Compound; Symmetry; Functional; Remark; Energy of mixing from AsSe2 and SbSe2 in the C2/m structure [meV/atom]
SbAs3Se8; Cm; HSE06+D3(BJ); doubtful: it includes the strain energy of another functional's geometry; 9.756